Ba2AuCu in R3m, (11-20) slab, 6.8 Å thin film
functional: DFT-PBEsol
work function φ: 2.67 eV

ZrTiAg in P4/nmm, (100) slab, 10.4 Å thin film
functional: r2SCAN+D3(BJ)-ATM
work function φ: 3.50 eV

MoPd2 in R-3m, (11-20) slab, 11.0 Å thin film
functional: DFT-PBEsol
work function φ: 4.63 eV

Zr3Pt3ZnAl2 in Amm2, (010) surface, 18.3 Å film
functional: hybrid DFT (HSE06)
work function φ: 3.95 eV

TiRu2Ni3Al4 in P4mm, (110) slab, 6.3 Å thin film
functional: DFT (r2SCAN)
work function φ: 4.65 eV

MgLa2N2 in I4/mmm, (101) slab, 10.8 Å thin film
functional: DFT-PBEsol
work function φ: 2.38 eV

Ir5CoAl4 in P4/mmm, (110) slab, 4.2 Å thin film
functional: DFT (r2SCAN)
remark: doubtful
work function φ: 5.03 eV

Ta5W4Cu in P4/mmm, (101) slab, 12.6 Å thin film
functional: WC
work function φ: 3.59 eV

BaPdAg2In4 in R-3m, (10-10) surface, 6.7 Å film
functional: DFT-PBEsol
work function φ: 3.75 eV

Pt2ZnGe2 in P-3m1, (10-10) slab, 11.2 Å thin film
functional: HISS
work function φ: 4.88 eV

FePtNi in C2, (001) slab, 10.6 Å thin film
functional: vdW-DF-cx
work function φ: 5.09 eV

HfIrSn in F-43m, (110) slab, 6.7 Å thin film
functional: DFT (r2SCAN)
work function φ: 4.19 eV

HfNi3Ge2 in P6_3/mmc, (10-10) slab, 7.0 Å thin film
functional: DFT (r2SCAN)
work function φ: 4.67 eV

Sc6Au5Ag in Cmmm, (010) surface, 7.2 Å film
functional: r2SCAN+SOC
work function φ: 3.59 eV

PdAgS4 in P2/c, (010) surface, 3.9 Å film
functional: DFT-PBEsol
work function φ: 5.18 eV

TaWN in P4/nmm, (100) surface, 4.6 Å film
functional: DFT (r2SCAN)
work function φ: 4.16 eV

In2Se in P-3m1, (10-10) slab, 10.5 Å thin film
functional: DFT-PBEsol
work function φ: 3.79 eV

Ta3Mo4 in R-3m, (0001) slab, 13.0 Å thin film
functional: SCAN+rVV10
work function φ: 4.01 eV

L21 MnRu2Sn, (110) slab, 6.5 Å thin film
functional: DFT-PBEsol
remark: not the ground state
work function φ: 4.52 eV

BaRh2In in P6_3/mmc, (10-10) slab, 12.0 Å thin film
functional: DFT-PBEsol
work function φ: 3.16 eV

VNi in P4/nmm, (001) surface, 10.8 Å film
functional: WC
work function φ: 3.26 eV

SrMgGe3 in Cmcm, (001) slab, 8.1 Å thin film
functional: TASK
remark: doubtful
work function φ: 3.64 eV

BaCuSn in C2/m, (110) slab, 8.3 Å thin film
functional: hybrid DFT (HSE06)
work function φ: 3.95 eV

SrAuZn2Sn in I4mm, (100) slab, 8.9 Å thin film
functional: mBEEF
work function φ: 3.42 eV